First-principles data

According to r2SCAN, Ca2AlGe2 (space group C2/m) has a g(EF) of 0.15 per eV per atom.
According to r2SCAN, titanium diarsenide (space group C2/m) has a g(EF) of 0.33 per eV per atom.
According to r2SCAN, SrAu2Zn4 (space group P42/mnm) has a g(EF) of 0.33 per eV per atom.
At the r2SCAN level, Ta2Rh6B (space group Fm-3m) shows a g(EF) of 0.53 per eV per atom.
According to r²SCAN+rVV10, La2PtTe (space group P63/mmc) has a g(EF) of 0.33 per eV per atom.
At the r2SCAN level, La3Ir8In (space group R3m) shows a g(EF) of 1.17 per eV per atom.
At the r2SCAN level, Y3CuGe3 (space group C2/m) shows a g(EF) of 0.34 per eV per atom.
According to r2SCAN, Ru5GaGe4 (space group P4/mmm) has a g(EF) of 0.22 per eV per atom.
At the r2SCAN level, Sc2RhAg (space group Fm-3m) shows a g(EF) of 0.62 per eV per atom.
At the r2SCAN level, Sc5Ni2 (space group Ibam) shows a g(EF) of 0.89 per eV per atom.
According to r2SCAN, TaNbW14 (space group Cmmm) has a g(EF) of 0.35 per eV per atom.
At the r2SCAN level, Y5Ni2Se2 (space group Cmce) shows a g(EF) of 0.70 per eV per atom.